- GeSi2N4 (Imma), neutral N vacancy (next to 1 Ge and 3 Si), 28-atom cell: DFT (PBEsol) computed largest gap near E_F 0.995 eV, computed energy gap between occupied and unoccupied states 0.000 eV
- HfVO₄ (#4), neutral lithium in an interstitial position, periodic cell with 24 atoms: r2SCAN+D3(BJ)-ATM M_tot per cell 5 μB, highest spin moment of any atom 1.148 μB
- ferroelectric LN (#161): r2SCAN+rVV10 computed smallest valence-to-conduction band gap at the same k-point 4.082 eV; vs expt.: smallest direct gap = 3.9 eV (single crystal, 298 K, direct transition)
- TiO2, (101) film, about 10 Å thick, with Se for the outermost O: LAK valence band maximum below the vacuum level 6.74 eV
- WMoGeSi3 (Amm2), (010) surface, 9.2 Å film: DFT (PBEsol) (remark: doubtful) density of states N(E) averaged over approximately E_F ± 0.2 eV 0.524 states/eV per atom
- Co₃Pd₄ (#12), (100)-oriented surface, 15.7 Å thick film: DFT (PBEsol) density of states N(E) averaged over approximately E_F ± 0.2 eV 1.094 states/eV per atom, spin polarisation near the Fermi level -76.50 %, highest spin moment of any atom 1.978 μB
- Sn₃S₄Se₂ (#12): HSE06@PBE computed band gap 1.46 eV
- ZnGePAs (#160), (112̄0)-oriented surface, 7.8 Å thick film: PET-MAD-S 1.6 (machine-learned potential) surface energy γ 0.75 J m-2
- Ta₂NbN₃ (#155), substitutional zirconium on the tantalum site, site fraction 1/8: DFT-LDA (remark: doubtful) substitution energy E_sub -0.29 eV
- Zn2InAl3O8 (Cm), Au substituting for Zn (site 2 of 2), 1 in 4: r2SCAN+D3(BJ)-ATM M_tot per cell 1 μB, highest spin moment of any atom 0.270 μB
- HfTaSe₄ (#12): PBE+D3(BJ) lattice constant a 13.65 angstrom, b lattice parameter 3.561 angstrom, unit-cell parameter c 6.193 angstrom, density ρ 8.344 g cm⁻³, ⟨d_NN⟩ 2.613 angstrom, conventional unit cell angle β 116.8 degrees
- ordered Al₀.₇In₀.₁Ga₀.₂P (#6): GFN1-xTB (tight binding) V/N 22.1 Å³ per atom
- La₂BiGaBr₃ (#123): PET-OMAD-S (machine-learned potential) V/N 32.4 Å³ per atom
- indium(III) phosphide, (110) slab, ~8 Å thick, outermost P replaced by As: HSE06 hybrid DFT computed band gap 1.74 eV
- diplatinum silicide (#139), (100)-oriented surface, 9.9 Å thick film: DFT (PBEsol) (remark: doubtful) density of states N(E) averaged over approximately E_F ± 0.2 eV 0.443 states/eV per atom
- ordered In₀.₅Ga₀.₅S₀.₂₅Se₀.₇₅ (#156), substitutional arsenic on the selenium site (site 3 of 3), As doping level: 8.33%: DFT-LDA (remark: doubtful) M_tot per cell 0.000 μB, highest spin moment of any atom 0.000 μB